Calculated properties

Crystal  Functional  Remark  ΔE_rxn (species adsorbed separately) [eV]
reaction Ti(N(CH3)2)2(NH3)(Cp)* → Ti(N(CH3)2)(NH3)(Cp)* + N(CH3)2* on N/Ti-terminated TiN(100)  rev-vdW-DF2  this method puts whole depositions too far uphill  -0.23